DFT results

Crystal, Symmetry, System, Theory, Remark, Surface energy [J/m2]
HfTa5N10, Amm2, (010) surface, r²SCAN, -, 0.88
Cd2Sb2Se3S2, P63mc, (0001) surface, r2SCAN+rVV10, -, 0.35
(0001) Ba2B3C15 surface, P63/mmc, -, r²SCAN, -, 0.42
calcium bismuth oxide CaBi2O5, Pbca, (021) slab, r²SCAN, may be polar, 0.85
vanadium rhenium nitride V2ReN3, P-6m2, (20-21) slab, r²SCAN, -, 1.71
lanthanum oxide LaO, P3m1, (0001) slab, r2SCAN+rVV10, -, 0.55
(11-20) COS surface, R3m, -, r2SCAN+rVV10, -, 0.09
(210) Mg3B2N4 surface, P2/c, -, r²SCAN, -, 0.75
(110) SrLaIrH6Te surface, P2/m, -, r²SCAN, -, 0.41
(201) Pb3Hf5Si8O32 surface, P-4m2, -, r2SCAN+rVV10, -, 1.50
zirconium arsenide Zr2As, P4/nmm, (111) slab, r2SCAN+rVV10, -, 1.64
tungsten nickel rhodium boride W2NiRhB2, Pmn21, "(012) slab, NM calculation", r²SCAN, -, 3.10
(103) Ca3Cu2Al2O5S2 surface, I4/mmm, -, r²SCAN, -, 1.03
Hf5GaGe3, P63/mcm, "(10-10) surface, another cut", r²SCAN, -, 1.81
(10-11) intermetallic ThNi2Ir3 surface, P6/mmm, NM calculation, r²SCAN, -, 2.42
(001) In3Te2Se surface, I4/mmm, -, r2SCAN+rVV10, -, 0.32